Compound	Space group	Case	Functional	Remark	Result
tantalum trialuminide	I4/mmm, #139	C interstitial defect adjacent to an Al vacancy (C_i–V_Al), vacancy on the 2b Al site, D022 structure	RPBE	not checked against measurements	defect formation energy relative to the lowest-energy C site at the Al-rich limit where a native defect becomes spontaneous 0.71 eV; defect formation energy relative to the lowest-energy C site at the Ta-rich limit where a native defect becomes spontaneous 0.04 eV; formation energy above that of the most favorable C site, for chemical potentials at the middle of their allowed range 0.37 eV
Cu3Al	Pmmn, #59	C interstitial defect adjacent to a Cu vacancy (C_i–V_Cu), vacancy on the 2b Cu site, with the a axis shorter than b	DFT (PBEsol)	not checked against measurements; a lower pair with a displaced host atom isn't counted	defect formation energy relative to the lowest-energy C site at the Cu-rich limit where a native defect becomes spontaneous 0.99 eV; defect formation energy relative to the lowest-energy C site at the Al-rich limit where a native defect becomes spontaneous 0.80 eV; formation energy above that of the most favorable C site, for chemical potentials at the middle of their allowed range 0.89 eV
PdAl	P2_13, #198	C interstitial defect adjacent to an Al vacancy (C_i–V_Al)	r2SCAN meta-GGA	not checked against measurements	defect formation energy relative to the lowest-energy C site at the Pd-rich limit where a native defect becomes spontaneous 0.19 eV; defect formation energy relative to the lowest-energy C site at the Al-rich limit where a native defect becomes spontaneous 1.77 eV; formation energy above that of the most favorable C site, for chemical potentials at the middle of their allowed range 0.98 eV
Ag	Fm-3m	interstitial C next to a vacancy of Ag	r2SCAN meta-GGA	not checked against measurements	ΔEf relative to the most stable C site 0.82 eV